DFT results

HISS predicts that MnFe2Co4Pt2 in P3m1 (ε_biax = +2% in the (0001) plane, all other strains zero) has a calculated energy band gap of 0.00 eV.
MACE-MPA-0 (machine-learned potential) gives NaCdCl3 in R-3 a bulk elastic modulus of 24 GPa.
PBEsol gives Pt7Ni5 in Pmm2 (+2% equibiaxial strain in (010)) a volume per atom of 13.6 Å³/atom.
PBEsol+DMFT gives Ni3Pt4Cu in P4/mmm a calculated energy band gap of 0.00 eV.
mBJ gives LiBa4Nb3O12 in Im-3m an onset energy of strong light absorption (abs. coeff. 10/μm) of 3.641 eV, a reflectance at 589 nm of 14.72 %, a n at 589 nm of 2.245, an absorption index k at 589 nm of 0.000, a n at 193 nm of 1.442 and an absorption index k at 193 nm of 0.746.
PBEsol gives CdAl4P4Te in R3m a volume per atom of 22.6 Å³/atom.
r²SCAN+D3(BJ) predicts that C9H3F2NO2S in C2/c has an E_f of -0.33 eV/atom.
B1WC predicts that M-type lutetium orthotantalate (+2% equibiaxial strain in (100)) has a calculated energy band gap of 5.53 eV.